Formula  Space group  System  Theory  Result
CaRu6P4  P-6m2  neutral P vacancy (6-fold site), 33-atom cell  HSE06  average DOS within approximately ±0.4 eV of the Fermi level 0.408 states/eV per atom
Hf2RhAu3  P4mm  neutral Rh-on-Au antisite (next to 5 Au and 5 Hf), 24-atom cell  HSE06  average DOS within approximately ±0.4 eV of the Fermi level 0.288 states/eV per atom
HfCu$_{2}$  P6/mmm, No. 191  Cu-site Au, 1/24 substitution  PBEsol  average DOS within approximately ±0.4 eV of the Fermi level 0.532 states/eV per atom
IrPt$_{7}$  Fm-3m, No. 225  neutral antisite Pt on the Ir sublattice, 32-atom host supercell  HSE06  average DOS within approximately ±0.4 eV of the Fermi level 1.183 states/eV per atom
PdAu2Al6  C2/m  neutral Au vacancy, 45-atom cell  rSCAN  average DOS within approximately ±0.4 eV of the Fermi level 0.316 states/eV per atom
YbNi$_{4}$P$_{2}$  P4$_{2}$/mnm, No. 136  neutral Ni vacancy, 28-atom host supercell  PBEsol  average DOS within approximately ±0.4 eV of the Fermi level 1.806 states/eV per atom
ScCoGa$_{3}$  Pm-3m, No. 221  -  SOGGA  average DOS within approximately ±0.4 eV of the Fermi level 0.467 states/eV per atom
FeCo$_{2}$  P4/mmm, No. 123  neutral Co vacancy (next to 8 Fe), 24-atom host supercell  r2SCAN  average DOS within approximately ±0.4 eV of the Fermi level 0.669 states/eV per atom; spin polarization near E$_{F}$ -60.19 %; total magnetization of the cell 51.28 Bohr magnetons; largest on-site spin moment 3.066 Bohr magnetons
MgAg$_{2}$Zn$_{6}$  C2/m, No. 12  -  HSE06  average DOS within approximately ±0.4 eV of the Fermi level 0.222 states/eV per atom
Cu$_{5}$Si$_{2}$S$_{7}$  P1, No. 1  -  HSE06  average DOS within approximately ±0.4 eV of the Fermi level 0.334 states/eV per atom
In$_{3}$Ga$_{3}$N$_{4}$As$_{2}$  Cm, No. 8  -  HSE12s  average DOS within approximately ±0.4 eV of the Fermi level 0.053 states/eV per atom
1T-SiTe$_{2}$  -  Si-site Pb, 1/9 substitution  HSE06+D3(BJ)  average DOS within approximately ±0.4 eV of the Fermi level 0.320 states/eV per atom
Ta4GaAlC2  P-6m2  N substituting for C, 1 in 8  SOGGA  average DOS within approximately ±0.4 eV of the Fermi level 0.351 states/eV per atom
Cu$_{2}$PS$_{4}$  I-42m, No. 121  P-site As, 1/8 substitution  MS0  average DOS within approximately ±0.4 eV of the Fermi level 0.716 states/eV per atom
Al$_{5}$Ge  Cmmm, No. 65  neutral antisite Ge on the Al sublattice (site 1 of 3), 36-atom host supercell  optB86b-vdW  average DOS within approximately ±0.4 eV of the Fermi level 0.399 states/eV per atom
Ag$_{3}$Sn  I4/mmm, No. 139  Ag-site Cd (site 1 of 2), 1/24 substitution  AM05  average DOS within approximately ±0.4 eV of the Fermi level 0.319 states/eV per atom
La$_{2}$Au$_{4}$ZnGa$_{3}$  P-4m2, No. 115  Ga-site In (5-fold site), 1/12 substitution  r2SCAN+SOC  average DOS within approximately ±0.4 eV of the Fermi level 0.521 states/eV per atom
Sc2NbPt9  P4/mmm  Hf substituting for Sc, 1 in 4  PBEsol+SOC  average DOS within approximately ±0.4 eV of the Fermi level 0.327 states/eV per atom
AlSbSe4  C2/m  neutral Se vacancy (next to 2 Al and 1 Sb), 36-atom cell  r2SCAN+D3(BJ)  average DOS within approximately ±0.4 eV of the Fermi level 0.336 states/eV per atom
Zr$_{4}$N$_{3}$  I4/mmm, No. 139  -  r2SCAN  average DOS within approximately ±0.4 eV of the Fermi level 0.467 states/eV per atom
LaCuPdSb$_{2}$  P4/nmm, No. 129  neutral antisite Cu on the Sb sublattice (4-fold site), 40-atom host supercell  optB88-vdW  average DOS within approximately ±0.4 eV of the Fermi level 0.404 states/eV per atom
Sn$_{2}$AsTe  P-3m1, No. 164  -  HSE03  average DOS within approximately ±0.4 eV of the Fermi level 0.413 states/eV per atom
TaNb$_{3}$Sn$_{8}$  P422, No. 89  -  PBEsol  average DOS within approximately ±0.4 eV of the Fermi level 0.596 states/eV per atom; G$_{VRH}$ 56.80 GPa; VRH-averaged elastic modulus E 145.1 GPa; highest Γ-point phonon frequency of the simulation cell 236.8 1/cm; mixing enthalpy with respect to I4/mcm TaSn$_{2}$ and I4/mcm NbSn$_{2}$ -0.946 meV atom⁻¹; ν$_{VRH}$ 0.278
Si2C  Cm  N substituting for C (site 1 of 4), 1 in 12  GFN1-xTB (tight binding)  average DOS within approximately ±0.4 eV of the Fermi level 0.208 states/eV per atom
ZrSn$_{3}$S$_{6}$Te$_{2}$  Cm, No. 8  S-site Br (site 2 of 4), 1/12 substitution  r2SCAN+SOC  average DOS within approximately ±0.4 eV of the Fermi level 0.227 states/eV per atom
Au$_{3}$Ag$_{5}$In$_{4}$  P3m1, No. 156  -  r2SCAN+D3(BJ)-ATM  average DOS within approximately ±0.4 eV of the Fermi level 0.286 states/eV per atom
ZrTi$_{4}$NbN$_{6}$  P2/m, No. 10  neutral Ti vacancy (site 2 of 2), 24-atom host supercell  rSCAN  average DOS within approximately ±0.4 eV of the Fermi level 0.349 states/eV per atom
RuNbO$_{4}$  R-3m, No. 166  -  r2SCAN  average DOS within approximately ±0.4 eV of the Fermi level 0.753 states/eV per atom
epsilon-Ni$_{3}$N  -  Ni-site Zn, 1/18 substitution  BEEF-vdW  average DOS within approximately ±0.4 eV of the Fermi level 0.580 states/eV per atom
B1 ZrN  -  neutral Zr vacancy, 32-atom host supercell  r2SCAN  average DOS within approximately ±0.4 eV of the Fermi level 0.313 states/eV per atom
Ni$_{6}$Ag$_{2}$SnPb$_{11}$  Pm, No. 6  -  LDA  average DOS within approximately ±0.4 eV of the Fermi level 0.522 states/eV per atom
Ru3CoNi2Al6  I4/mmm  neutral Ni vacancy, 24-atom cell  r2SCAN  average DOS within approximately ±0.4 eV of the Fermi level 0.260 states/eV per atom